DFT results

| compound | symmetry | case | functional | remark | result |
|---|---|---|---|---|---|
| BaSrAg2P2 | P-3m1 | -3.6% biaxial strain in the (0001) plane | N12 | - | lowest zone-centre optic mode frequency (negative when imaginary) 83.65 1/cm |
| cubic TiMo<sub>2</sub>Mn | F-43m | - | DFT (PBEsol) | - | elastic constant C<sub>44</sub> 79.20 GPa; ν (Hill average) 0.317; polycrystalline longitudinal elastic wave velocity v<sub>l</sub> 6.517 km/s; polycrystalline transverse sound velocity 3.376 km/s; Debye temperature Θ<sub>D</sub> from the average sound velocity 466.7 K |
| monoclinic K<sub>2</sub>LuAlO<sub>4</sub> | P2/m | - | DFT (PBEsol) | - | hole effective mass m<sub>h</sub>* harmonically averaged over directions 1.336 m_e; G<sub>H</sub> 63.14 GPa; polycrystalline Young's modulus (Hill) 158.3 GPa; ν (Hill average) 0.254; polycrystalline longitudinal elastic wave velocity v<sub>l</sub> 5.937 km/s |
| GaVO4 | Cmcm | - | DFT (PBEsol) | - | total (electronic + ionic) dielectric constant 10.8 |
| hexagonal Y<sub>3</sub>PtAl<sub>3</sub>Sn<sub>2</sub> | P-62m | on the lattice of Y3CoAl3Sn2 | HSE06 hybrid DFT | - | calculated band-gap energy 0.00 eV |
| monoclinic Fr<sub>2</sub>Na<sub>3</sub>Cl<sub>5</sub> | C2/m | - | PET-MAD-S 1.6 (machine-learned potential) | - | mean atomic volume 31.2 Å³/atom |
| rhombohedral SrNi<sub>2</sub>Cd | R-3m | - | MACE-MPA-0 (machine-learned potential) | - | compression modulus 54 GPa |
| orthorhombic ScIn<sub>2</sub>AlN<sub>4</sub> | Amm2 | at 4 GPa | HSE06 hybrid DFT | - | calculated lowest direct bandgap 2.470 eV |
| cubic TaNi<sub>3</sub> | Pm-3m | - | rev-vdW-DF2 | without LO-TO splitting | highest optical phonon frequency at Γ 235 1/cm |
| monoclinic PtSnS<sub>2</sub>Se | C2/m | - | optB88-vdW | - | average electron effective mass 0.36 m_e |
| tetragonal Pd<sub>8</sub>TeS | P-4 | - | optB88-vdW | doubtful: it includes the strain energy of another functional's geometry | Pd<sub>4</sub>S–Pd<sub>4</sub>Te mixing energy (P-421c endmembers as reference) 2.549 meV atom⁻¹ |
| tetragonal Al<sub>2</sub>CTe | I-42d | - | DFT (PBEsol) | - | elastic constant C<sub>13</sub> 77.85 GPa; elastic constant C<sub>33</sub> 121.9 GPa; elastic constant C<sub>44</sub> 79.56 GPa; ν (Hill average) 0.266; polycrystalline longitudinal elastic wave velocity v<sub>l</sub> 6.149 km/s; polycrystalline transverse sound velocity 3.474 km/s |